First-principles data

Ti5Si3 (pentatitanium trisilicide) [P63/mcm] (Mn5Si3-type structure, in shear on (01-10) along [0001], other stresses relaxed) was studied in r2SCAN meta-GGA, where its length of the most stretched Ti–Si bond at 0% shear strain equals 2.627 angstrom, its length of the most stretched Ti–Si bond at 1.4% shear strain equals 2.641 angstrom, its length of the most stretched Ti–Si bond at 3.5% shear strain equals 2.664 angstrom, its length of the most stretched Ti–Si bond at 7% shear strain equals 2.707 angstrom, its length of the most stretched Ti–Si bond at 10.5% shear strain equals 2.758 angstrom and its length of the most stretched Ti–Si bond at 14% shear strain equals 2.817 angstrom.